We ran r²SCAN on Ag substituting for Co (14-fold site) in RuCo2Ni2Al5 (Cm) (1 in 6) and found that its density of states within about 0.4 eV of the Fermi level is 0.267 states/eV per atom, its spin polarisation near the Fermi level is 0.00 %, its net spin moment of the cell is 5.917 μB and its largest spin moment on one atom is 1.139 μB. When a neutral C vacancy (site 2 of 3) in tetragonal NbSi4C5 (I-4m2) (50-atom supercell) is calculated with GGA-PBEsol (remark: doubtful: the cell isn't fully relaxed), the density of states within about 0.4 eV of the Fermi level is 0.371 states/eV per atom.